Computed values

| Compound | Case | Functional | Remark | Result |
|---|---|---|---|---|
| (2×1) reconstruction of clean Si(001) | band of the symmetric Ge-H stretch of GeH3 bonded to Ge (one mode per cell) at the reacting site after the step GeH4(g) → GeH3* + H* (at neighbouring atoms of two dimers in one row (bare Si and bare Ge)), 2.4 nm² supercell | PBEsol | not checked against measurements; the product may have lower forms | IR band intensity per simulation cell (electric field along the surface normal) 24 km/mol |
| NH2-terminated α-cristobalite SiO2(101) (4.9 NH2/nm²) | band of the umbrella of CH3 bonded to N (3 modes per cell) at the reacting site after the step N-H* + Hf(NEtMe)4 → N-Hf(NEtMe)3* + HNEtMe, 1.6 nm² supercell | PBEsol | not checked against measurements; one of several forms of this termination; the product may have lower forms; rough, from few k-points | in-plane IR intensity per cell (x + y) 15 km/mol |